Simulation summary

PBE run on ZnGePAs [#160], +1% biaxial strain in the (0001) plane finished: DOS near EF (about ±0.2 eV) = 0.224 states/eV per atom, average band velocity magnitude at EF = 4.200 10⁵ m/s, elastic strain energy = 1.789 meV per atom, ⟨σ∥⟩ (tension positive) = 1.364 GPa
revPBE run on NbScTe3 [#148] finished: DOS near EF (about ±0.2 eV) = 0.641 states/eV per atom
SevenNet-0 (machine-learned potential) run on ordered HTa0.5Nb0.5O3 [#155] finished: lowest zone-centre optic mode frequency (negative when imaginary) = -1667 cm⁻¹
optB88-vdW run on tin monocarbide [#156] finished: DOS near EF (about ±0.2 eV) = 0.230 states/eV per atom